First-principles data

Sc3GeN2 (P63/mmc); phonons alone in r2SCAN, at 300 K; electron λ_mfp (300 K, r2SCAN, any SOC correction applied): 9.4 nm; ρ_ph(300 K): 33.10 uOhm cm
BiLi5S4 (P2/m); HSE06 hybrid DFT; E_form: -1.16 eV atom⁻¹